Calculated properties

| compound | space group | case | functional | remark | isotropic ²⁷Al HFCC [MHz] | ²⁷Al anisotropic hyperfine constant b (A∥ = a + 2b) [MHz] |
|---|---|---|---|---|---|---|
| wurtzite AlN | P6<sub>3</sub>mc | carbon dopant on an aluminum site, charge +2, spin 1/2, about Cs symmetry, nucleus: Al with 4 N at 1.87 to 1.90 Å, 1.9 Å from the atom with the most spin | r2SCAN on HSE06 geometries | the isotropic part lacks core polarization | -25.9 | 1.24 |
| α-Al<sub>2</sub>O<sub>3</sub> | - | missing oxygen atom neighboring a magnesium dopant on an aluminum site, charge 0, spin 1/2, about C1 symmetry, nucleus: Al with 5 O at 1.79 to 1.98 Å, 3.72 Å from the atom with the most spin | DD-PBE0 on HSE06 geometries | the isotropic part lacks core polarization | 32.5 | 5.87 |